Simulation summary

Crystal & Space group & System & Method & Remark & Result \\
\hline
alpha-quartz silica & - & oxygen divacancy (Vac$_{\mathrm{O}}$–Vac$_{\mathrm{O}}$), net spin moment: 0 μB for charge +2, 1 μB for charge +1 & r2SCAN meta-GGA & one charge is never the lowest (negative U); an unsure charge correction; such values missed their lab check & reorganization energy in charge state +2, from the optimized geometry of charge state +1 1.58 eV; Huang–Rhys factor S for relaxation in charge state +2 from the geometry of charge state +1 43; 1D effective phonon energy ħΩ, charge +2, +2/+1 CCD 31 meV; reorganization energy in charge state +1, from the optimized geometry of charge state +2 1.75 eV; Huang–Rhys factor S for relaxation in charge state +1 from the geometry of charge state +2 37; 1D effective phonon energy ħΩ, charge +1, +2/+1 CCD 41 meV \\
nickel monosilicide & Pnma & oxygen trapped by the silicon vacancy, O adjacent to 1 Si and 3 Ni, including the cost of creating the Si vacancy, relative to gas-phase O$_2$ and pure silicon & r2SCAN meta-GGA & not checked against measurements & energy of solution ΔE$_{sol}$ (ZPE not included) 0.59 eV; dissolution energy including zero-point vibrational energy 0.62 eV \\
bare Cu2O(111) & - & surface O atom (bonded to H and Cu, and to Si of the adsorbate; donating an H bond to O; 1.1 Å above the adsorbate-free surface's top heavy atom) beside reacted SiHMe3 (split into C3H9Si (on O) and OH (with O from the slab, with no bond to the surface)), coverage 0.81 per nm² & PBEsol ΔSCF on r²SCAN+rVV10 geometries & its lab check passed, but had no case like this; another termination may be more stable; the surface is metastable, as it has a lower form; includes a rearrangement of the slab; other products may be lower & O 1s BE (vs. E$_{vac}$ of the adsorbate-free surface, one-point calibration to experiment) 537.92 eV; binding energy offset of the oxygen 1s photoemission peak from the substrate's own peak 1.91 eV \\
CH$_3$CH$_2$OH* → CH$_3$CH$_2$O* + H* on Rh(111) already carrying 9.9 × 10¹⁴ F adatoms/cm² & - & surface cell area 1.01 nm² & optB88-vdW//rev-vdW-DF2 & not checked against measurements & energy change of the surface reaction, each species adsorbed on its own 0.83 eV \\
4H-SiC & P63mc & C on Si's site next to Ti on Si's site, 4H polytype, charge -1, spin 1/2, on the quasi-cubic site of Si and the quasi-cubic site of Si, about C1 symmetry, nucleus: C with 3 Si at 1.84 to 1.85 Å and 1 Ti at 2.10 Å, 2.1 Å from the atom with the most spin & r²SCAN on HSE06 geometries & - & Voronoi spin population of the atom 0.002 electrons \\
reaction H2* → 2 H* on Al/Ir-terminated IrAl(110) precovered with 3.9 Al per nm² & - & surface cell area 1.02 nm² & RPBE//rev-vdW-DF2 & - & energy barrier for the surface reaction from the adsorbed initial state 1.31 eV; E$_a$ of the reverse step, with the products adsorbed apart as the reference 2.56 eV; apparent activation barrier, referenced to the gas-phase reactant 1.32 eV \\
SiH$_3$SiH$_2$SiH$_2$–H bond-breaking step Si$_3$H$_8$* → SiH$_3$SiH$_2$SiH$_2$* + H* on Si-terminated t-WSi$_2$(112) with 9.6 CO nm⁻² preadsorbed & - & surface cell area 1.24 nm² & harmonic transition-state theory on optB88-vdW//rev-vdW-DF2 & the same calculation in rev-vdW-DF2 missed its lab check on clean surfaces' barriers; the layer has a lower arrangement that the search missed; the surface itself rearranges; counts from the reactant's rearranged layer; the top may be too high, as its layer is in a higher form than the reactant's; the search may have missed a lower arrangement of the layer; may include a further rebuilding of the surface; the layer is metastable; only an estimate, as no saddle converged & log10 of the probability of reaction per impinging gas molecule at 300 °C, provided the layer does not block it -12.5 \\
amorphous indium zinc oxide with an atomic In:Zn ratio of 1:1 & - & O atom (of those within 4 Å) whose 1s level changes most at an O vacancy holding one H (charge -1; with two electrons trapped on metals) & r2SCAN meta-GGA & such values missed their lab check; a learned potential made the glass; most sites may ionize in a larger cell; some sites aren't minima in HSE06; most sites are probably less stable than at charge +1 & mean magnitude of the ¹⁷O quadrupolar coupling constant C_Q over the 4 sites coordinated by 1 In and 3 Zn 2.86 MHz \\
polar Pca2₁ HfO$_2$ containing In on 6.25% of cation sites together with compensating O-site vacancies on 1.56% of O sites & - & (001)-oriented film at 0% biaxial strain, single Hf$_{30}$In$_2$O$_{63}$ special quasirandom structure, lowest unconstrained polarization-switching path found for 32 formula units & r²SCAN+rVV10 & - & V$_{TS}$ per cation 33.39 Å3; calculated band gap (at the transition state) 4.1 eV \\
Hf$_{0.5}$Zr$_{0.5}$O$_2$ (polar orthorhombic, No. 29) doped with La and W on 6.25% and 3.12% of the cation sites respectively & - & stress-free, single Zr$_{15}$Hf$_{14}$La$_2$WO$_{64}$ special quasirandom structure, collective polarization reversal through the Pbcm intermediate with oxygen crossing the cation planes & DFT (PBEsol) & not checked against measurements & polarisation switching barrier 140.9 meV per formula unit; reaction energy of polarization switching, E$_{final}$ − E$_{initial}$, without dopant rearrangement 3.5 meV per formula unit; switched charge density along c divided by two (P$_s$) 67.8 μC cm⁻² \\
TaCl5 adsorbed on bare Ta(110) & - & coverage 0.81 per nm², reacted: split into TaCl3 (on Ta) and 2 × Cl (on Ta), 2 Ta-Cl bonds opened & rev-vdW-DF2 & the same calculation in r2SCAN+rVV10 missed its lab check; other products may be lower & reaction energy for chemisorption from the gas, with reaction at the surface (negative = exothermic) -5.63 eV \\
an O vacancy near the interface of amorphous La2O3 on amorphous HfO2 & - & 4.9 Å into the amorphous La2O3 from interface 1, at a site bonded to 4 La & r2SCAN meta-GGA & one site in one model; a lower electronic state wasn't relaxed; the defect moves or rebonds away from this site; not converged with the cell's size; a lower structure may be missing; the same calculation in HSE06 missed its lab check & effective correlation energy U_eff at charge state +1 0.65 eV \\
[Mg(C$_2$H$_7$O$_7$P$_2$)(H$_2$O)$_4$]⁺ dissolved in water & - & octahedral, singlet, ligand bound by 2 phosphoryl O, protonated at alcohol O and phosphoryl O ×3; ligand, in any protonation state: 1-hydroxyethane-1,1-diphosphonate & B3LYP-D4/C-PCM with no outer waters & - & harmonic wavenumber of the highest-frequency mode 3842 1/cm \\
H-passivated Si(100)-2×1 surface made up of H–Si–Si–H dimers & - & band of the Si-Cl stretch of Cl bonded to Si (one mode per cell) at the reacting site after the step Si-H* + HfCl4 → Si-Cl* + HfHCl3, cell area 1.2 nm² & DFT (PBEsol) & the product may have lower forms & bond length averaged over the stretching bonds 2.088 angstrom \\
Ar at the Mo Σ3 (111) symmetric tilt GB with [1$\bar{1}$0] tilt axis (bcc) & - & site of lowest segregation energy, one solute atom per 0.69 nm² & r2SCAN meta-GGA & - & shortest Ar-Mo distance from the solute 2.53 angstrom; Bader partial charge of the Ar impurity atom -0.25 e; Voronoi volume V$_V$ of solute Ar 18.0 Å3 \\
amorphous Ga-Zn oxide (Ga:Zn = 5:1) & - & O atom (of those within 4 Å) whose 1s level changes most at an O vacancy (charge +2) & r²SCAN with a full core hole & such values missed their lab check; a learned potential made the glass; some sites include a lasting rearrangement of the glass & O K-edge NEXAFS centroid position (528 to 548 eV, broadened by 1 eV, energy axis calibrated on the experimental ZnO peak, mean of the 20 absorbing sites with a first coordination shell of 3 Ga) 538.65 eV; mean O K-edge absorption centroid energy of the 5 O atoms bonded to 3 Ga and 1 Zn (window 528–548 eV, broadening 1 eV, energy scale calibrated to the measured peak of ZnO) 538.67 eV; mean change in the oxygen K-edge X-ray absorption onset energy of the same atom on introducing the defect (35 sites) 0.04 eV; edge-onset shift ΔE in the O K-edge absorption spectrum versus the same atom in the defect-free host, lowest of 35 sites -1.40 eV; edge-onset shift ΔE in the O K-edge absorption spectrum versus the same atom in the defect-free host, highest of 35 sites 1.15 eV; O K-edge onset shift std. dev. (1σ, 35 sites) 0.56 eV \\